First-principles data

crystal & system & method & remark & removal energy (at the easiest site found, with any ligands taken from the surface) [eV] \\
\hline
initially bare Au(111), after adsorbing 10.3 F per nm² & removal of one surface atom as AuF3(g), 0.87 nm² cell & rev-vdW-DF2//r²SCAN+rVV10 & not checked against measurements; a rebuilt layer, which a real surface needn't reach; an upper bound & 2.72 \\
diamond(111), with one H on each top C atom, after replacing 9.1 H per nm² by F & removal of one surface atom as CF2(g), 0.88 nm² surface cell & rev-vdW-DF2//r²SCAN+rVV10 & not checked against measurements; an upper bound & 8.36 \\